With HISS, we obtain for Ag2AuCu (space group P4/mmm, tetragonal) a density of states within about 0.4 eV of the Fermi level of 0.221 states/eV per atom.

Calculations on NiP4Pd7Y2 (space group P-1, triclinic) (close pair) with r2SCAN+SOC yield a density of states within about 0.4 eV of the Fermi level of 0.396 states/eV per atom.

Calculations on Cd4LaZn (space group Pmma, orthorhombic) with DFT (r2SCAN) yield a density of states within about 0.4 eV of the Fermi level of 0.372 states/eV per atom.

Calculations on a tin-for-silicon substitution (SnSi) in BLaMn2Si2 (space group P4/mmm, tetragonal) (1 in 8) with hybrid DFT (HSE06) yield a density of states within about 0.4 eV of the Fermi level of 0.239 states/eV per atom, a spin polarisation near the Fermi level of 45.71 %, a net spin moment of the cell of 8.966 μB and a largest spin moment on one atom of 1.489 μB.

Calculations on a neutral platinum monovacancy (VPt) (site 2 of 4) in Hf2Pt9Sb (space group P4/mmm, tetragonal) (24-atom cell) with r2SCAN+rVV10 yield a density of states within about 0.4 eV of the Fermi level of 0.389 states/eV per atom.

Calculations on Hf substituting for Sc in ScCuIn (space group P63/mmc) (1 in 12) with hybrid DFT (HSE06) yield a density of states within about 0.4 eV of the Fermi level of 0.535 states/eV per atom.

Calculations on a manganese-for-iron substitution (MnFe) (next to 8 Fe) in AlFe5 (space group C2/m, monoclinic) (1 in 20) with DFT (PBEsol) yield a density of states within about 0.4 eV of the Fermi level of 1.052 states/eV per atom, a spin polarisation near the Fermi level of -2.73 %, a net spin moment of the cell of 37.46 μB and a largest spin moment on one atom of 2.239 μB.

Calculations on Nb substituting for W in WIrO6 (space group Fm-3m) (1 in 4) with DFT (PBEsol) yield a density of states within about 0.4 eV of the Fermi level of 0.500 states/eV per atom.

Calculations on Mg substituting for Pb in Zr5Pb3 (space group P63/mcm) (1 in 12) with DFT-LDA yield a density of states within about 0.4 eV of the Fermi level of 0.759 states/eV per atom.

Calculations on a neutral antimony monovacancy (VSb) in Rh4SbSn3 (space group Pm, monoclinic) (32-atom cell) with DFT (r2SCAN) yield a density of states within about 0.4 eV of the Fermi level of 0.437 states/eV per atom.

With hybrid DFT (HSE06), we obtain for As2Cu5SbSe8 (space group P1, triclinic) (close pair) a density of states within about 0.4 eV of the Fermi level of 0.299 states/eV per atom.

With DFT (PBEsol), we obtain for InIr4Ti3 (space group P4/mmm, tetragonal) a density of states within about 0.4 eV of the Fermi level of 0.645 states/eV per atom.

Calculations on a neutral tin-on-palladium antisite (SnPd) (site 2 of 3) in CuPd5Sn2 (space group Pbam, orthorhombic) (32-atom cell) with DFT (r2SCAN) yield a density of states within about 0.4 eV of the Fermi level of 0.397 states/eV per atom.

Calculations on a neutral Mg-on-Zr antisite (12-fold site) in MgZr6N (space group P-1) (24-atom cell) with DFT (PBEsol) yield a density of states within about 0.4 eV of the Fermi level of 0.974 states/eV per atom.

With HLE17, we obtain for a neutral molybdenum monovacancy (VMo) (site 3 of 3) in C2Mo3N2Ti (space group P3m1, trigonal) (32-atom cell) a density of states within about 0.4 eV of the Fermi level of 0.368 states/eV per atom, a spin polarisation near the Fermi level of 12.40 %, a net spin moment of the cell of 3.577 μB and a largest spin moment on one atom of 0.708 μB.

With DFT (r2SCAN), we obtain for a cobalt-for-nickel substitution (CoNi) (site 1 of 2) in AgBiIn4Ni6 (space group Imm2, orthorhombic) (1 in 18) a density of states within about 0.4 eV of the Fermi level of 0.544 states/eV per atom.

With r2SCAN+rVV10, we obtain for Cl6Cs2MnTl (space group Fm-3m, cubic) a density of states within about 0.4 eV of the Fermi level of 0.159 states/eV per atom, a spin polarisation near the Fermi level of 89.75 % and a largest spin moment on one atom of 4.048 μB.

With DFT (PBEsol), we obtain for an arsenic-for-oxygen substitution (As_O) (site 2 of 3) in Ruddlesden–Popper O7Sr3V2 (1 in 28) a density of states within about 0.4 eV of the Fermi level of 0.322 states/eV per atom, a spin polarisation near the Fermi level of 10.86 %, a net spin moment of the cell of 1.635 μB and a largest spin moment on one atom of 0.530 μB.

With TASK, we obtain for an iodine-for-sulfur substitution (IS) in 1T-tantalum disulphide (25% I) a density of states within about 0.4 eV of the Fermi level of 0.481 states/eV per atom.

With DFT (PBEsol), we obtain for NaCl-type indium(II) selenide a density of states within about 0.4 eV of the Fermi level of 0.432 states/eV per atom.

Calculations on neutral hydrogen in an interstitial position (H_i) in AuZn (space group P213, cubic) (32-atom cell) with WC yield a density of states within about 0.4 eV of the Fermi level of 0.204 states/eV per atom.

With DFT (r2SCAN), we obtain for a chromium-for-platinum substitution (CrPt) in In2Pt (space group Fm-3m, cubic) (1 in 8) a density of states within about 0.4 eV of the Fermi level of 0.402 states/eV per atom, a spin polarisation near the Fermi level of -3.08 %, a net spin moment of the cell of 3.957 μB and a largest spin moment on one atom of 3.857 μB.

Calculations on a titanium-for-tantalum substitution (TiTa) in AuIr2Ta2 (space group P4/mbm, tetragonal) (25% Ti) with DFT (PBEsol) yield a density of states within about 0.4 eV of the Fermi level of 0.602 states/eV per atom.

Calculations on a copper-for-chromium substitution (CuCr) in B4CrTa (space group P6/mmm, hexagonal) (1 in 4) with MS-B86bl yield a density of states within about 0.4 eV of the Fermi level of 0.252 states/eV per atom, a spin polarisation near the Fermi level of 21.99 %, a net spin moment of the cell of 6.454 μB and a largest spin moment on one atom of 2.199 μB.

Calculations on a neutral copper monovacancy (VCu) (16-fold site) in Cu5Sn (space group F-43m, cubic) (24-atom cell) with r2SCAN+D3(BJ)-ATM yield a density of states within about 0.4 eV of the Fermi level of 0.389 states/eV per atom.

Calculations on NbW2Se6 (space group Cm) with r2SCAN+D3(BJ) yield a density of states within about 0.4 eV of the Fermi level of 0.358 states/eV per atom.

With DFT (PBEsol), we obtain for AlCMo2 (space group R3m, rhombohedral) a density of states within about 0.4 eV of the Fermi level of 0.584 states/eV per atom.

Calculations on an antimony-for-germanium substitution (SbGe) in Al4Ge2Y3 (space group P31m, trigonal) (1 in 6) with vdW-DF-C09 yield a density of states within about 0.4 eV of the Fermi level of 0.423 states/eV per atom.

With BEEF-vdW, we obtain for Ga3Ti12Zn (space group P4/mmm, tetragonal) a density of states within about 0.4 eV of the Fermi level of 1.171 states/eV per atom.

Calculations on Pd2Sn (space group P-62m, hexagonal) with r2SCAN+SOC yield a density of states within about 0.4 eV of the Fermi level of 0.278 states/eV per atom.

With DFT (r2SCAN), we obtain for TiV (space group P4/nmm) a density of states within about 0.4 eV of the Fermi level of 1.490 states/eV per atom.

With rev-vdW-DF2, we obtain for a neutral Bi vacancy in Pd3Au4Bi (space group I4/mmm) (32-atom cell) a density of states within about 0.4 eV of the Fermi level of 0.553 states/eV per atom.